crystal  system  theory  remark  result
gas-phase reaction CH3NHCN → CH2NCN + H2  -  CCSD(T)//PBE0-D3(BJ)  the same calculation in ωB97M-V missed its lab check on main-group barriers  activation enthalpy at 298 K (one step) 399.3 kJ/mol
gas-phase oxidative addition of HCl to Co(CH2CHCH2)(CO)2 to form CoH(CH2CHCH2)Cl(CO)2  -  PBE0-D3(BJ)//ωB97X-D3(BJ)  the same calculation in ωB97M-V missed its lab check on activation energies  enthalpy of activation at 298 K (singlet pathway, from separated reactants) 33.2 kJ/mol
gas-phase abstraction Ir(EtCp)(chd) + H → Ir(cyclo[C(CHCH3)CHCHCHCH])(chd) + H2  chd: 1,3-cyclohexadiene  PBE0-D3(BJ)//ωB97X-D3(BJ)  the same calculation in ωB97M-V missed its lab check on activation energies  ΔH‡ (298 K, doublet path, vs. separated reactants) 7.9 kJ/mol
gas-phase proton-transfer reaction TaBr5 + HCOOH → Ta(HCOO)Br4 + HBr  -  r2SCAN-D4//ωB97X-D3(BJ)  the same calculation in ωB97M-V missed its lab check on activation energies  enthalpy of activation at 298 K (singlet pathway, from separated reactants) -2.1 kJ/mol
gas-phase reaction Al(iBu)3 + NH3 → Al(iBu)2(NH2) + isobutane  -  ωB97M(2)//PBE0-D3(BJ)  not checked against measurements; the barrier from the reactants' complex may be much higher  H_TS − ΣH(separated reactants) at 298 K, one step 23.2 kJ/mol
the gas-phase reaction GaH2Me → GaH + CH4  -  ωB97M(2)//PBE0-D3(BJ)  not checked against measurements  enthalpy of activation at 298 K (one step) 276.1 kJ/mol
the gas-phase reaction Hf(N(CH3)2)3Cp + cyclo[NHSiH2NHSiH2] → Hf(cyclo[NSiH2NHSiH2])(N(CH3)2)3 + CpH  second reactant: a molecular model of a silazane ring of two Si; surface modeled: silicon nitride  PW6B95-D3(BJ)//ωB97X-D3(BJ)  not checked against measurements; a structure keeps a stray imaginary mode  enthalpy of activation at 298 K (singlet pathway, from separated reactants) 97.5 kJ/mol
the gas-phase abstraction Ru(chd)(CO)3 + NH2 → Ru(cyclo[CH2CHCHCHCHCH])(CO)3 + NH3  chd: 1,3-cyclohexadiene  PW6B95-D3(BJ)//ωB97X-D3(BJ)  the same calculation in ωB97M-V missed its lab check on activation energies  ΔH‡ (298 K, doublet path, vs. separated reactants) 5.4 kJ/mol
gas-phase reaction Ga(tBu)3 + NH3 → Ga(tBu)2(NH2) + isobutane  -  r2SCAN-D4//PBE0-D3(BJ)  not checked against measurements; the barrier from the reactants' complex may be much higher  H_TS − ΣH(separated reactants) at 298 K, one step 45.6 kJ/mol
gas-phase oxidative addition of SiH4 to Rh(Me-amd)(CO)2 to give RhH(Me-amd)(SiH3)(CO)2  Me-amd: N,N'-dimethylacetamidinate  r2SCAN-D4//ωB97X-D3(BJ)  the same calculation in ωB97M-V missed its lab check on activation energies  enthalpy of activation at 298 K (singlet pathway, from separated reactants) 37.4 kJ/mol
vapor-phase ligand metathesis of Si(CH3)4 with BH3 giving SiH(CH3)3 and BH2CH3  -  ωB97M-V//ωB97X-D3(BJ)  not checked against measurements  enthalpy of activation at 298 K (singlet pathway, from separated reactants) 49.5 kJ/mol
the gas-phase reaction Al(MeCp)(CH3)2 → AlH(CH3)2 + cyclo[C(CH2)CHCHCHCH]  -  CCSD(T)//PBE0-D3(BJ)  the same calculation in ωB97M-V missed its lab check on main-group barriers; the saddle lies below the separated products; a bond opens before this saddle, over an unknown barrier  activation enthalpy at 298 K (one step) 180.3 kJ/mol
gas-phase silylation reaction SiH3N(CH3)2 + Si2H6 → CH3N(CH3)SiH2SiH3 + SiH4  -  PW6B95-D3(BJ)//ωB97X-D3(BJ)  not checked against measurements  enthalpy of activation at 298 K (singlet pathway, from separated reactants) 201.4 kJ/mol
the gas-phase reaction SiCl(CH3)3 → Si(CH2)(CH3)2 + HCl  -  CCSD(T)//PBE0-D3(BJ)  the same calculation in ωB97M-V missed its lab check on main-group barriers; the saddle lies below the separated products  activation enthalpy at 298 K (one step) 313.4 kJ/mol
gas-phase reaction Ru(EtCp)2 + HF → Ru(EtCp)F + EtCpH  -  ωB97M(2)//PBE0-D3(BJ)  not checked against measurements; the saddle lies below the separated products; the barrier from the reactants' complex may be much higher  H_TS − ΣH(separated reactants) at 298 K, one step 185.0 kJ/mol
gas-phase reaction Co(acac)3 + H2 → CoH(acac)2 + Hacac  acac: acetylacetonato  r2SCAN-D4//PBE0-D3(BJ)  not checked against measurements; oxidative addition wasn't searched  H_TS − ΣH(separated reactants) at 298 K, one step 173.9 kJ/mol
vapor-phase ligand metathesis of IrF6 with AlCl3 giving IrClF5 and AlCl2F  -  ωB97M-V//ωB97X-D3(BJ)  not checked against measurements; strong spin-orbit coupling is left out  transition-state enthalpy relative to the free reactants at 298 K for the quartet pathway 16.5 kJ/mol
gas-phase reaction InMe2(OMe) → InHMe2 + HCHO  -  ωB97M(2)//PBE0-D3(BJ)  not checked against measurements; the saddle lies below the separated products  enthalpy of activation at 298 K (one step) 126.3 kJ/mol
gas-phase reaction CH3C(CH2)OH → CH2CCH2 + H2O  -  r2SCAN-D4//PBE0-D3(BJ)  the same calculation in ωB97M-V missed its lab check on main-group barriers  activation enthalpy at 298 K (one step) 314.0 kJ/mol
gas-phase abstraction Rh(EtCp)(chd) + H → Rh(cyclo[C(CH2CH2)CHCHCHCH])(chd) + H2  chd: 1,3-cyclohexadiene  ωB97M-V//ωB97X-D3(BJ)  this method missed its lab check on activation energies  ΔH‡ (298 K, doublet path, vs. separated reactants) 38.6 kJ/mol
gas-phase protolytic ligand exchange between MoCl5 and (CH3)2NNH2 forming Mo(CH3N(CH3)NH)Cl4 and HCl  -  r2SCAN-D4//ωB97X-D3(BJ)  the same calculation in ωB97M-V missed its lab check on activation energies  ΔH‡ (298 K, doublet path, vs. separated reactants) -56.2 kJ/mol
abstraction SiH2Cl2(g) + SiH3(g) → SiH2Cl(g) + SiH3Cl(g)  -  PBE0-D3(BJ)//ωB97X-D3(BJ)  the same calculation in ωB97M-V missed its lab check on activation energies  ΔH‡ (298 K, doublet path, vs. separated reactants) 55.1 kJ/mol
the gas-phase reaction RhI3 + NH3 → RhI2(NH2) + HI  -  r2SCAN-D4//PBE0-D3(BJ)  not checked against measurements; the saddle lies below the separated products; the barrier from the reactants' complex may be much higher  H_TS − ΣH(separated reactants) at 298 K, one step 59.3 kJ/mol
the gas-phase reaction SnF4 + H2O → SnF3(OH) + HF  -  r2SCAN-D4//PBE0-D3(BJ)  not checked against measurements; the saddle lies below the separated products; the reactants first form a complex; the barrier from the reactants' complex may be much higher  H_TS − ΣH(separated reactants) at 298 K, one step -18.1 kJ/mol